Computed values

Within DFT (r2SCAN), the 12 O atoms (those within 4 Å of the defect) at an O vacancy holding one H (charge -1; as H on metal; the missing O was bonded to 2 Ga and 2 Zn; nearest metals Ga at 1.8 Å, Zn at 2.5 Å, Ga at 2.9 Å, In at 3.3 Å and Zn at 3.5 Å) in amorphous InGaZnO4 with a low mass density of 5.24 g cm⁻³ (remark: not checked against measurements; a learned potential made the glass; it may ionize in a larger cell; metals trap two of the electrons, and in HSE06 such forms are almost never as stable as charge +1; includes a lasting rearrangement of the glass; without the cell's charged background, about 0.2 eV higher per unit of positive charge) is found to have a mean O 1s binding energy shift in the initial-state approximation, relative to the same atoms without the defect of -0.12 eV.